r2SCAN meta-GGA run on monoclinic HfO2, La_Hf–Sn_Hf, charge -1, atom: Sn with 6 O at 1.97 to 2.14 Å, part of the defect finished: Sn Bader charge q (ground state) = 2.55 e
rev-vdW-DF2//r²SCAN+rVV10 run on α-quartz SiO2(0001) with 9.7 F per nm², etch step (*O)2SiF2 + H(g) → (*O)SiHF2 + *O• (H• breaking the Si-O back bond, from the Si side), 1.44 nm² cell (remark: r2SCAN+rVV10 missed its lab check on barriers; a lower path may exist; semilocal DFT tends to lower or remove radicals' barriers) finished: activation barrier relative to the adsorbed reactants = 1.92 eV, relative TS energy (separated reactants = 0) = 1.85 eV, Ea,rev = 0.19 eV, Ea,overall (largest value of later-state energy minus earlier-state energy) = 1.92 eV
GGA-PBEsol run on (10-10) face of GaN whose topmost Ga atoms each carry one NH2 and whose topmost N atoms each carry one H, band of the Ga-N stretch of NH2 bonded to Ga (2 modes per cell) at the reacting site after the step N-H* + HfCl4 → N-HfCl3* + HCl, computational cell 1.0 nm² in area (remark: the product may have lower forms) finished: average interatomic distance in the bonds that stretch = 1.877 Å
r²SCAN+rVV10 on rescaled rev-vdW-DF2 geometries run on fluorine ingress at the (100) face of molybdenum, weakest-bound of 8 F adatoms per supercell (10.1 atoms/nm²), from its preferred subsurface site in the top 2.15 Å to its preferred site 2.15 to 4.3 Å below the surface, others still adsorbed (remark: not checked against measurements; not the effective barrier, as the route passes a lower minimum that would trap the atom) finished: energy of the saddle point relative to the starting site, without zero-point energy = 1.27 eV
PBEsol at r²SCAN's lattice run on Si, As_Si–S_Si, charge 0, Cs but nearly C3v symmetry, atom: the defect's S, with 3 Si as neighbours finished: Einstein frequency along the stiffest axis (all other atoms fixed, 64-site supercell, single k-point) = 289 cm-1
HSE06 on r²SCAN+rVV10 geometries run on w-BeO:Mg with Mg at 41.7% of cation sites, zero pressure, single Be28Mg20O48 SQS realization, uniform (no nucleation or domain walls) switching through the layered hexagonal structure finished: computed energy band gap (at the transition state) = 5.94 eV
r²SCAN+rVV10 run on Gd-for-Hf substitution at a (011)-plane 90° domain wall with head-to-tail polarization in the Pca2_1 phase of Hf0.5Zr0.5O2, a twin that exchanges b and c, by the operation (a,c,b), cations ordered in planes that alternate along a, charge -1, defect at (0, 0, 0) of the non-polar parent's cell, one defect per 75 Å² of wall (remark: not checked against measurements; the periodic cell distorts the wall's potential step; the wall slides freely from some places; a deeper place may be missing; uncorrected for its images' field, which can attract the wall) finished: defect binding energy at the domain wall, where positive values favour binding = 0.079 eV
LAK on r²SCAN geometries run on amorphous In-Ga-Zn oxide (In:Ga:Zn = 1:3:2), Zn atom (bonded to 3 O and 1 H; to 4 O without the defect; 1.80 Å from the defect) at an O vacancy holding two H (charge +2; as one H on metal and a hydroxyl; the missing O was bonded to 1 Ga and 3 Zn; nearest metals Zn at 1.8 Å, Zn at 1.9 Å, Ga at 2.2 Å, Zn at 2.9 Å and Ga at 3.3 Å) (remark: such values missed their lab check; a learned potential made the glass) finished: ⁶⁷Zn quadrupolar coupling constant C_Q = 13.0 MHz
rev-vdW-DF2 + harmonic transition-state theory run on outward N diffusion at Ru(10-11), areal density 1.5 N atoms/nm², from the strongest binding site no more than 2.15 Å below the surface to the strongest one on it (remark: this method missed its lab check) finished: base-10 logarithm of the rate constant in s⁻¹ at 200 °C = 11.3, base-10 logarithm of the rate constant in s⁻¹ at 300 °C = 11.7, base-10 logarithm of the rate constant in s⁻¹ at 400 °C = 11.9
detailed balance with unit sticking on r²SCAN+rVV10//rev-vdW-DF2 run on N(CH3)3 adsorbed on the Al/Cu-terminated (101) surface of θ-CuAl2 (remark: the same calculation in rev-vdW-DF2 missed its lab check on binding energies) finished: common logarithm of the desorption rate coefficient k_des in s⁻¹ at 200 °C = 4.3, common logarithm of the desorption rate coefficient k_des in s⁻¹ at 300 °C = 6.3, common logarithm of the desorption rate coefficient k_des in s⁻¹ at 400 °C = 7.8
PBE0-D3(BJ)/SMD//B3LYP-D4 run on Si–Ge bond cleavage in Si(GeH3)3-GeH3 (a cluster model of SiGe) by NH2O⁻ in aqueous solution, associative pathway, 3 additional explicit waters, etchant concentration 1 mol/L (remark: this method missed its lab check; ωB97M-V's barriers for Ge and SiGe are far above those from measured etch rates) finished: Gibbs free energy barrier at 25 °C (largest rise from the reactants or any preceding minimum) = 82.6 kJ/mol, log10 of the per-bond transition state theory rate in s⁻¹ at 25 °C in 1 M etchant = -1.7
r²SCAN + harmonic transition-state theory run on Si(001)/SiO2 interface, Si dangling bond (backed by three Si, a model of the Pb1 centre) near the interface, 0.6 Å into the Si from interface 2, total charge 0, reaction: Si-H + H2S → Si-SH + H2 (remark: one path at one site in one model; only H's modes are counted; no tunnelling; not checked against measurements) finished: ratio of reverse rate constants for H and D, kr(H)/kr(D), at 125 °C = 2.7, ratio of reverse rate constants for H and D, kr(H)/kr(D), at 400 °C = 2.3
rev-vdW-DF2 run on bare β-Ga2O3(010), ordered monolayer of the amine C18H39N (R-NH2 → RNH2*, R = octadecyl), 1.46 molecules per nm², 1 per cell finished: number of tail bonds in the gauche conformation = 0 per cell, average number of bonds formed with the substrate = 1 per molecule, adsorbate–surface N–Ga bond length = 2.02 Å
LAK on r²SCAN geometries run on amorphous In-Ga-Zn oxide (In:Ga:Zn = 1:2:1), H atom (of a hydroxyl; nearest O at 0.970 and 2.05 Å; its O has Ga at 1.87 Å (which has 4 O), Zn at 2.02 Å (4 O)) at interstitial H (charge +1; as a hydroxyl; nearest metals Ga at 2.5 Å, Zn at 2.5 Å, Zn at 2.6 Å, In at 2.8 Å and Ga at 3.0 Å) (remark: such values missed their lab check, which had only other elements; a learned potential made the glass) finished: ²H quadrupolar coupling constant (C_Q) = 0.278 MHz, quadrupole asymmetry parameter η = 0.06
r²SCAN+rVV10 on rev-vdW-DF2 geometries run on bare wurtzite ZnO(10-10), ordered monolayer of the phosphonic acid C11H23O3P (R-PO(OH)2 → RPO3H* + H*, R = undec-10-enyl, H* on a surface anion), 2.98 molecules per nm², 1 per cell (remark: this kind of calculation missed its lab check; such changes were mostly too negative) finished: surface-dipole contribution to the work function change on coating (vacuum-level step, no band bending) = -0.36 eV
rev-vdW-DF2//r²SCAN+rVV10 run on bulk solid CaF2 in Fm-3m, etch reaction CaF2(s) + 2 H2(g) → CaH2(g) + 2 HF(g) (remark: only r2SCAN+rVV10 has a lab check's verdict) finished: net reaction energy per atom removed = 8.76 eV